{"compound": "triclinic ordered Hf0.5Zr0.5O2", "space_group": "P-1", "system": "Si on the O site (Si(O)), ordered alloy, Wyckoff 2i, site environment 1 Hf + 2 Zr + 1 O, d_avg = 2.20 Å", "method": "r2SCAN", "nearest-neighbour distance d_NN of Si (neighbour: O), charge 0 [Å]": 1.77, "Δr(Si) from the lattice site, q = 0 [Å]": 1.28, "nearest-neighbour distance d_NN of Si (neighbour: Zr), charge -2 [Å]": 2.40, "Δr(Si) from the lattice site, q = -2 [Å]": 1.05}
{"compound": "corundum-type gallia", "system": "Si on the Ga site (Si(Ga))", "method": "r2SCAN", "nearest-neighbour distance d_NN of Si (neighbour: O), charge +1 [Å]": 1.77, "Δr(Si) from the lattice site, q = +1 [Å]": 0.11}
{"compound": "YAG (yttrium aluminum garnet)", "system": "Si on the O site (Si(O))", "method": "HSE06", "nearest-neighbour distance d_NN of Si (neighbour: O), charge 0 [Å]": 1.87, "Δr(Si) from the lattice site, q = 0 [Å]": 0.71, "nearest-neighbour distance d_NN of Si (neighbour: Al), charge -2 [Å]": 2.19, "Δr(Si) from the lattice site, q = -2 [Å]": 0.66}
{"compound": "ferroelectric LN", "space_group": "R3c", "system": "Si on the O site (Si(O))", "method": "r2SCAN", "nearest-neighbour distance d_NN of Si (neighbour: O), charge +6 [Å]": 1.78, "Δr(Si) from the lattice site, q = +6 [Å]": 3.30, "nearest-neighbour distance d_NN of Si (neighbour: O), charge +4 [Å]": 1.78, "Δr(Si) from the lattice site, q = +4 [Å]": 2.13, "nearest-neighbour distance d_NN of Si (neighbour: O), charge +2 [Å]": 1.67, "Δr(Si) from the lattice site, q = +2 [Å]": 1.58}